Computed values

[HISS] unsaturated bond on a Si atom bonded to three other Si atoms, close to the interface of HfO2 on Si(001), 0.7 Å into the Si from interface 2, the lower (001) face of Si against HfO2, total charge 0, reaction: Si-H + NH3 → Si-NH2 + H2 (remark: one path at one site in one model; an end point may not be fully relaxed; not checked against measurements): energy of the initial state relative to the neutral passivated site alone and NH3 in the gas = -0.46 eV
[PBEsol on HSE06 geometries] non-crystalline Al2O3 on the (-201) plane of beta-phase Ga2O3, interstitial H (charge +1; 0.1 Å into the amorphous Al2O3 from the interface; nearest its centre are H at 0.0 Å, O at 1.0 Å and O at 2.1 Å) in a stack (remark: atoms' shifts narrowly missed their lab check; one small model of the interface; the glass has partly ordered): initial-state O 1s binding-energy shift caused by the defect (one atom 2.7 Å from the defect's centre, the higher in value of 2 sorts there) = 0.69 eV, initial-state O 1s binding-energy shift caused by the defect (one atom 2.8 Å from the defect's centre) = 0.36 eV, initial-state Al 2p binding-energy shift caused by the defect (one atom 2.8 Å from the defect's centre) = 0.45 eV, initial-state O 1s binding-energy shift caused by the defect (one atom 3.2 Å from the defect's centre, the lower in value of 2 sorts there) = 0.38 eV, initial-state O 1s binding-energy shift caused by the defect (one atom 3.2 Å from the defect's centre, the higher in value of 2 sorts there) = 0.44 eV, initial-state O 1s binding-energy shift caused by the defect (one atom 3.3 Å from the defect's centre) = 0.40 eV
[r2SCAN+rVV10] surface-fluorinated monoclinic HfO2(001) bearing 7.6 bridging fluorine atoms per square nanometer, Si atom (bonded to 4 H) of intact adsorbed SiH4, 0.95 nm⁻² coverage (remark: one of several forms of this termination; the surface is metastable, as it has a lower form): shortest bond length Si-H = 1.47 Å, longest bond length Si-H = 1.50 Å, height above the adsorbate-free surface's top heavy atom = 2.0 Å
[LC-ωPBE-D3(BJ)/SMD//B3LYP-D4] the aqueous oxidation of the Ge-H bond of GeH2(GeH3)-H (a cluster model of germanium) by peracetic acid with HF, 3 further explicit waters, etchant at 1 mol/L, its parts already together, one-step oxidation (remark: this method missed its lab check): Gibbs energy of the reactant complex relative to the separated reactants (25 °C) = 22.6 kJ/mol, Gibbs energy of the transition state relative to the separated reactants (Ge-O forms, H-O forms, Ge-H breaks, O-O breaks and 2 H transfers, 25 °C) = 147.9 kJ/mol, Gibbs energy of the product complex relative to the separated reactants (25 °C) = -360.1 kJ/mol
[GGA-PBEsol] Zn_2 on single-layer MoS2, lowest-energy structure found, unreacted with the surface (remark: the same calculation in r2SCAN+rVV10 missed its lab check): binding energy per atom against isolated adatoms (positive if bound) = 0.14 eV, energy to detach one atom as an isolated adatom = 0.29 eV, energy per atom relative to the bulk metal = 1.28 eV, binding energy per atom against free atoms (positive if bound) = 0.30 eV
[rev-vdW-DF2] 5-atom Nb nanocluster on the clean (10-10) face of wurtzite-type ZnO, lowest-energy structure found, unreacted with the surface (remark: the same calculation in r2SCAN+rVV10 missed its lab check; a larger cell may hold a lower, longer shape; rests on an intact structure that is metastable against reacting with the surface; the program warned about an electronic state): binding energy per atom against free atoms (positive if bound) = 5.56 eV
[r²SCAN] germanium-I, O_i diffusion, path: the lowest for long-range travel, charge 0: migration barrier = 2.01 eV
[r²SCAN] amorphous In-Ga-Zn oxide (In:Ga:Zn = 2:1:2), O atom (bonded to 1 In and 2 Ga; 3.09 Å from the defect) at an O vacancy (charge +2; the missing O was bonded to 2 In, 1 Ga and 1 Zn; nearest metals Zn at 2.0 Å, Ga at 2.5 Å, In at 2.6 Å, In at 2.7 Å and Ga at 2.8 Å) (remark: such values missed their lab check; a learned potential made the glass): quadrupole coupling C_Q of ¹⁷O = 6.21 MHz, field-gradient asymmetry η = 0.31
[r²SCAN] 180° domain wall on (11-20) in R3c LiNbO3, Y-type domain wall, biaxial strain of -3% (⊥ c) (remark: not checked against measurements; the path didn't fully converge): barrier for the whole wall to move one step = 54.8 mJ/m²
[DD-r2SCAN] cubic diamond (carbon), O substitutional (O_C), total spin moment of 1 μB in the +1 charge state and 0 μB in the 0 charge state (remark: the spin is unsure; may be a broken-symmetry spin state; such values missed their lab check): relaxation energy (charge +1, from the geometry of charge 0) = 0.78 eV, Huang Rhys factor (charge +1, from the geometry of charge 0) = 9.8, effective phonon energy (charge +1, along the +1/0 configuration coordinate) = 80 meV, relaxation energy (charge 0, from the geometry of charge +1) = 1.17 eV, Huang Rhys factor (charge 0, from the geometry of charge +1) = 15, effective phonon energy (charge 0, along the +1/0 configuration coordinate) = 80 meV
[rev-vdW-DF2] bare β-Ga2O3(010), ordered monolayer of the carboxylic acid C5H10O2 (R-COOH → RCOO* + H*, R = butyl, H* on a surface anion), 2.91 molecules per nm², 2 per cell (remark: not checked against measurements; the uncoated surface has a lower, rebuilt form): reaction energy per molecule (from the uncoated surface and the gas, negative if favourable) = -2.85 eV, reaction energy per area (from the uncoated surface and the gas, negative if favourable) = -8.3 eV/nm²
[LC-ωPBE-D3(BJ)/SMD//B3LYP-D4] breaking of the Si–N bond in the SiCN model compound Si(CH2SiH3)(OH)2-NHSiH3 by HF combined with HCl under aqueous conditions, reactants plus 3 explicit H2O, preformed etchant complex conc. 1 M, associative mechanism (remark: this method missed its lab check; the change with temperature is unreliable; ωB97M-V's Si-N barriers are far below those from measured etch rates): log10 of the Eyring rate per bond in s⁻¹ (80 °C, 1 mol/L of preassociated etchant) = 7.3